Within r2SCAN+rVV10, the reaction O-Si(OH)(OEt)2* + H2O → O-Si(OH)2(OEt)* + EtOH (co-reactant's ligand exchange; following O-H* + Si(OEt)4 → O-Si(OEt)3* + EtOH and then O-Si(OEt)3* + H2O → O-Si(OH)(OEt)2* + EtOH; the grafted Si is bonded to one O of the surface) on hydroxylated α-cristobalite SiO2(101) (single silanols, 4.9 OH/nm²) (lateral cell size 1.63 nm²) is found to have a highest occupied orbital energy E_HOMO of the reacted slab (vacuum level at zero, any gaseous product desorbed) of -7.18 eV, a position of the reacted slab's lowest empty electronic state relative to E_vac after release of any product gas of -1.27 eV and a net change over the step in the simulation cell's out-of-plane dipole (positive outwards, initial surface to final surface, any gas-phase product removed) of 0.05 e Å.

An O atom (neighbours Ga at 1.83 Å (which has 5 O), Ga at 1.89 Å (4 O), Ga at 1.99 Å (6 O)) in amorphous In-Ga oxide (In:Ga = 1:5) (defect-free, quenched sample 2, 1 eV broadening, energy scale calibrated to ZnO's measured peak) was studied in r2SCAN with a full core hole (remark: such values missed their lab check; a learned potential made the glass), where its onset energy of the oxygen K-edge NEXAFS spectrum at the 0.25 Mb level equals 532.72 eV, its absorption-weighted mean photon energy ⟨E⟩ at the O K edge from 528 to 548 eV equals 539.11 eV, its O K-edge XAS peak position (1st of 3 peaks) equals 534.5 eV, its O K-edge absorption peak energy (2nd of 3 peaks) equals 539.4 eV and its O K-edge absorption peak energy (3rd of 3 peaks) equals 544.3 eV.

Within r2SCAN on HSE06 geometries, Pt on Si's site next to Se on Si's site in diamond cubic Si (Fd-3m) (charge +1, spin 1/2, about C1 symmetry, nucleus: Si with 3 Si at 2.33 to 2.37 Å and 1 Pt at 2.34 Å, 2.34 Å from the atom with the most spin) (remark: sensitive to the k-mesh) is found to have a net spin within the atom's Voronoi cell of 0.185 electrons.

An O atom (bonded to 2 In and 2 Zn; 3.37 Å from the defect) at an O vacancy (charge 0; the missing O was bonded to 1 Ga and 2 Zn; nearest metals Ga at 1.4 Å, Zn at 1.5 Å, Zn at 2.1 Å, Zn at 3.1 Å and In at 3.5 Å) in amorphous 2:1:3 indium-gallium-zinc oxide was studied in LAK on r2SCAN geometries (remark: such values missed their lab check; a learned potential made the glass), where its ¹⁷O quadrupole coupling C_Q (eQV_zz/h) equals 1.97 MHz.

Within G0W0@ωB97X-D3(BJ)//ωB97X-D3(BJ), gaseous CF3CH2CF3 (name: 1,1,1,3,3,3-hexafluoropropane) is found to have a binding energy of occupied level 1, counted from the highest, with levels of like energy grouped of 14.3 eV, a binding energy of occupied level 2, counted from the highest, with levels of like energy grouped of 14.9 eV, a binding energy of occupied level 3, counted from the highest, with levels of like energy grouped of 15.6 eV, a binding energy of occupied level 4, counted from the highest, with levels of like energy grouped of 15.6 eV, a binding energy of occupied level 5, counted from the highest, with levels of like energy grouped of 16.0 eV and a binding energy of occupied level 6, counted from the highest, with levels of like energy grouped of 16.4 eV.

Zn2SnO4 (P4122) with a 3.12% Ce fraction on the Zn sublattice (7.7×10²⁰ cm⁻³) (charge-neutral periodic doping, site bonded to 4 oxygen atoms, cell fixed to the undoped r2SCAN lattice, no spin-orbit interaction) was studied in DFT-r2SCAN (remark: not checked against measurements; the relaxation didn't fully converge), where its doped-to-undoped band velocity ratio at the Fermi surface, corrected for supercell band folding equals 0.98, its Bloch spectral weight of the unfolded band at the Fermi level EF equals 95 %, its cerium admixture in the band at the Fermi energy equals 1.4 % and its projected weight of the undoped band on the atom to be replaced, at the Fermi surface equals 1.0 %.

Within CCSD(T) with measured sublimation enthalpies and rev-vdW-DF2's formation energy of the solid, the reaction 3/2 Ti(N(CH3)2)2Cl2(g) + 5 Al(C2H5)3(g) → TiAl(s) + 3 Al(N(CH3)2)(C2H5)2(g) + Al(C2H5)2Cl(g) + 1/2 TiCl4(g) + 7/2 C2H4(g) + 7/2 C2H6(g) is found to have an enthalpy of reaction at 298 K of 0.18 eV.

Within r2SCAN with a full core hole, an O atom (neighbours Zn at 1.98 Å (which has 4 O), Zn at 1.99 Å (4 O), Zn at 2.04 Å (4 O), In at 2.24 Å (5 O)) in a-InZnO (In:Zn = 1:1) (undefected host, quenched structure no. 7, broadening width 1 eV, energies corrected to reproduce the experimental peak in ZnO) (remark: such values missed their lab check; a learned potential made the glass) is found to have an onset energy of the oxygen K-edge NEXAFS spectrum at the 0.25 Mb level of 531.93 eV, an absorption-weighted mean photon energy ⟨E⟩ at the O K edge from 528 to 548 eV of 538.45 eV, an O K-edge XAS peak position (1st of 3 peaks) of 533.7 eV, an O K-edge absorption peak energy (2nd of 3 peaks) of 536.9 eV and an O K-edge absorption peak energy (3rd of 3 peaks) of 544.9 eV.

interstitial silver near the interface between amorphous HfO2 and the underlying amorphous InGaZn4O7 (interface 2, 3.7 Å into a-InGaZn4O7, charge +5: bonded to 4 O, charge +1: bonded to 3 O + 3 Zn) was studied in DFT-r2SCAN (remark: one site in one model; includes a wider rearrangement of the stack; involves a charge at which the stack's own anions bond to each other; the defect moves or rebonds away from this site; its depth differs with its charge), where its disproportionation energy U_eff for 2 D^q → D^(q+1) + D^(q−1), q = +3 equals 0.03 eV and its disproportionation energy U_eff for 2 D^q → D^(q+1) + D^(q−1), q = +2 equals -0.17 eV.

Mo on Al's site in α-Al2O3 (R-3c) (charge +2, spin 1/2, about C1 symmetry, nucleus: Al with 6 O at 1.80 to 2.06 Å, 2.89 Å from the atom with the most spin) was studied in DFT-HSE06 (remark: the isotropic part lacks core polarization), where its a_iso(²⁷Al) equals 20.0 MHz and its ²⁷Al anisotropic hyperfine constant b (A∥ = a + 2b) equals 1.30 MHz.

Within PBEsol on HSE06 geometries, the (N_O + Li_Ga) complex in monoclinic gallium oxide (charge +1, spin 1, on the Ga site with 4 O at a mean 1.84 Å and the O site with 3 Ga at a mean 1.91 Å, about C1 symmetry, nucleus: O with 3 Ga at 1.84 to 1.92 Å, 2.61 Å from the atom with the most spin) is found to have an isotropic ¹⁷O hyperfine constant A_iso of -9.49 MHz, an anisotropic ¹⁷O hyperfine coupling constant b (A∥ = a + 2b) of -2.55 MHz, a ¹⁷O quadrupolar coupling constant CQ of 6.97 MHz and a net spin within the atom's Voronoi cell of 0.034 electrons.

a shorted capacitor of polar (Pca21) Hf0.5Zr0.5O2 (001) between RuAl(110) electrodes (8 cation planes thick, ordered alloy, CsCl-type RuAl strained to fit the film, abrupt single-domain model, polarization counted from cubic fluorite, with 1/2 O removed and 1/2 N added for each outermost cation at its top interface, polarized toward the top interface) was studied in LDA on r2SCAN+rVV10 geometries (remark: not checked against measurements), where its Φn(top interface) − Φn(stoichiometric top interface) equals -0.02 eV.

The (Cu_i + Y_Hf) complex in monoclinic hafnium oxide (P21/c) (charge state +2) was studied in DFT-r2SCAN (remark: such values missed their lab check, which had only other elements), where its Hf 4f EB(defective) − EB(pristine) in the initial-state picture for an atom 2.8 Å from the defect centre equals 0.50 eV, its Hf 4f EB(defective) − EB(pristine) in the initial-state picture for an atom 3.2 Å from the defect centre equals 0.51 eV and its Hf 4f EB(defective) − EB(pristine) in the initial-state picture for an atom 4.5 Å from the defect centre equals 0.63 eV.

the reaction Mo((CH3)3CN)2Cl2* + B* → Mo((CH3)3CN)2Cl* + BCl* on Mo(110) precovered with 24.0 B per nm² (lateral cell area: 1.75 nm²) was studied in optB88-vdW//rev-vdW-DF2 (remark: the same calculation in rev-vdW-DF2 missed its lab check on clean surfaces' barriers; an adsorbed state may be short-lived; the barrier may be far too high, as the path may not begin at the reactant's lowest pose; the search may have missed a lower arrangement of the layer), where its ΔE‡ from the separately adsorbed reactants equals 2.95 eV.

Within PBEsol ΔSCF on r2SCAN+rVV10 geometries, a C atom (bonded to 3 H and C; one of 6 alike) of intact adsorbed SiH2(NHtBu)2 on (2×2)-O/Ru(0001) (0.25 ML, hcp hollow) (adsorbed at a surface density of 0.57 × 10¹⁴ per cm²) (remark: its lab check passed, but had no case like this; at best metastable, as a reacted form is lower) is found to have an EB(C 1s) (EF = 0, calibrated to one experimental line) of 284.27 eV.

Within r2SCAN+rVV10, the removal of one surface atom as NH3(g) on β-Si3N4(10-10) bearing 4.5 NH2 and 4.5 NH per nm², following the adsorption of 6.0 HCl per nm² (A = 1.32 nm² per surface cell) (remark: not checked against measurements; an upper bound) is found to have an energy of removal at the most favourable site found, using surface ligands where any are needed of 1.23 eV.

Within HSE06 ΔSCF on r2SCAN geometries, the (Ga_Al + C_N) complex in AlN (aluminum nitride) (charge -1, atom: C with 3 Al at 1.89 Å and 1 Ga at 1.92 Å, part of the defect) (remark: such values missed their lab check) is found to have a C 1s core-level shift with respect to C_N in the -1 charge state of 0.29 eV.

An ordered monolayer of the phosphonic acid C18H39O3P (R-PO(OH)2 → RPO3H* + ½ H2, R = octadecyl) on bare W(110) (3.54 molecules per nm², 1 per cell) was studied in rev-vdW-DF2 (remark: this kind of calculation missed its lab check), where its monolayer thickness (top atom of the uncoated surface to top atom of the molecules, excluding H) equals 18.1 Å.

A Ti_La center in hexagonal lanthanum oxide (P-3m1) (charge 0, spin 1/2, about Cs symmetry, nucleus: La with 7 O at 2.34 to 2.73 Å, 3.42 Å from the atom with the most spin, mean of 2 alike) was studied in PBEsol on HSE06 geometries (remark: hardly checked against measurements for such a metal; the isotropic part lacks core polarization), where its ¹³⁹La isotropic hyperfine coupling constant equals 0.54 MHz and its lanthanum-139 axial hyperfine parameter b (with A∥ = a + 2b) equals 0.09 MHz.

Within G0W0@ωB97X-D3(BJ)//ωB97X-D3(BJ), gaseous CoHF2 (name: difluorohydridocobalt) (remark: not checked against measurements) is found to have a binding energy of occupied level 1, counted from the highest, with levels of like energy grouped of 11.5 eV, a binding energy of occupied level 2, counted from the highest, with levels of like energy grouped of 12.2 eV, a binding energy of occupied level 3, counted from the highest, with levels of like energy grouped of 12.7 eV, a binding energy of occupied level 4, counted from the highest, with levels of like energy grouped of 13.0 eV, a binding energy of occupied level 5, counted from the highest, with levels of like energy grouped of 13.3 eV and a binding energy of occupied level 6, counted from the highest, with levels of like energy grouped of 14.1 eV.

Within HISS, a S_C center in cubic C (carbon) (Fd-3m) (μ_tot(q = +1) = 1 μB, μ_tot(q = 0) = 0 μB) (remark: other motions may carry the capture; such barriers missed their lab check, and real ones can be far lower) is found to have a Marcus electron-capture barrier, q = +1 of 0.47 eV.

A random atom in a-InGaZnO4 (cooling rate 3 K/ps) (defect-free) was studied in HSE06 ΔSCF on r2SCAN geometries (remark: not checked against measurements; a learned potential made the glass), where its mean In 3d core-level binding-energy shift over 16 sites (relative to the In mean in the defect-free film) equals -0.08 eV, its Eb(In 3d, lowest of 16 sites) − Eb(In 3d, defect-free film mean) equals -0.63 eV, its highest In 3d core-level shift among 16 sites, relative to the mean In 3d binding energy of the defect-free film equals 0.39 eV, its 1σ width of the In 3d core-level shift (CLS) distribution for 16 sites equals 0.29 eV, its In 3d core-level shift (CLS) averaged over the 8 sites with 5 O as bonded neighbours and referenced to the mean In binding energy in the defect-free film equals 0.07 eV and its In 3d core-level shift (CLS) averaged over the 8 sites with 6 O as bonded neighbours and referenced to the mean In binding energy in the defect-free film equals -0.22 eV.

An ordered monolayer of the amine C6H7N (R-NH2 → RNH2*, R = phenyl) on clean Ni(111) single-crystal surface (2-molecule cell, 4.81 molecules/nm²) was studied in BEEF-vdW on rev-vdW-DF2 geometries (remark: this kind of calculation missed its lab check; such changes were mostly too negative), where its change in work function after coating (Δφ) equals -2.60 eV.

Within r2SCAN+rVV10, Hf2Si2O5N2 in non-crystalline form (5 cells, 110 atoms per cell) (remark: a learned potential made the glass) is found to have a density of 6.20 g/cm³.